First-principles data

formula	space group	theory	result
Cd3ZnS4	C2/m	GGA-PBEsol	calculated band gap 0.3 eV
B4Mn2W	Immm	r²SCAN	net magnetic moment 0.6 μB/atom